Formula & Symmetry & Case & Method & Remark & Result \\
\hline
monoclinic Pd$_2$Ni$_2$In$_2$BiSb & Pm & - & PBEsol & - & V/N 18.9 Å3/atom \\
trigonal Gd$_2$Pd$_6$In & P$\bar{3}$m1 & - & PBEsol & - & lowest optical phonon frequency at Γ (imaginary shown as negative) 60.99 1/cm \\
tetragonal Au$_2$CuTiTe$_4$ & I$\bar{4}$2m & - & r2SCAN+SOC & - & D(E) averaged from about 0.2 eV below to about 0.2 eV above E$_F$ 0.693 states/eV per atom \\
BaZn2Bi2 & P-3m1 & - & PET-OMAD-S (machine-learned potential) & - & lowest optical phonon frequency at Γ (imaginary shown as negative) 26.45 1/cm \\
tetragonal MgZn$_4$STe$_4$ & I$\bar{4}$m2 & - & PBEsol & - & compression modulus 52 GPa \\
rhombohedral CaZnPH & R$\bar{3}$m & - & MACE-MPA-0+D3(BJ) (machine-learned potential) & - & V/N 16.2 Å3/atom \\
tetragonal FeMoS$_4$Cl & P4/nmm & - & vdW-DF2 & - & net magnetic moment μ 0.00 μ_B/atom \\
Zr5B4 & R-3m & - & rev-vdW-DF2 & doubtful: it includes the strain energy of another functional's geometry & ΔH$_f$ -0.41 eV/atom \\
orthorhombic Nb$_2$O$_5$ (niobia) & Pmma & +1% biaxial strain in the (001) plane & r2SCAN & - & maximum first-shell bond length around oxygen 2.125 Å; out-of-plane strain ε$_⊥$ for the (001) orientation -0.569 % \\
HfZrTaS$_6$ & - & 2D form & HSE06 & - & D(E) averaged from about 0.2 eV below to about 0.2 eV above E$_F$ 0.218 states/eV per atom \\
orthorhombic Nb$_2$PdPtGe$_2$ & Pmc2$_1$ & - & rev-vdW-DF2 & - & D(E) averaged from about 0.4 eV below to about 0.4 eV above E$_F$ 0.619 states/eV per atom \\
hexagonal Au$_2$Sb$_3$ & P6$_3$/mmc & on the lattice of Au2Bi3 & HISS & - & calculated energy band gap 0.00 eV \\
triclinic Se$_3$S & P1 & - & B1WC & - & calculated energy band gap 2.40 eV \\
ZnPbSi4N2 & P-6m2 & on the lattice of ZnPbGe4N2 & HSE06 & - & calculated energy band gap 0.00 eV \\
monoclinic SrMnNiGe$_2$ & C2 & - & PET-OMat-S (machine-learned potential) & - & compression modulus 49 GPa \\
tetragonal ZrNi$_2$Si$_3$ & I4/mmm & - & optPBE-vdW & - & V/N 14.4 Å3/atom \\